Simulation summary

Hf2Li4MoO12W (C2)
functional: MACE-MPA-0 (machine-learned potential)
remark: doubtful: the cell and its end members may not have kept one structure
enthalpy of mixing ΔH_mix from the C2 end members Li2HfMoO6 and Li2HfWO6: -0.556 meV per atom